Calculated properties

crystal	space group	system	method	near-Fermi-level density of states (DOS, window half-width ≈ 0.4 eV) [states/eV per atom]
Ti2WPd3Ge3	Amm2, orthorhombic	neutral Ge vacancy (VGe) (next to 6 Pd, 2 Ti and 1 W), 36-atom simulation cell	AM05	0.726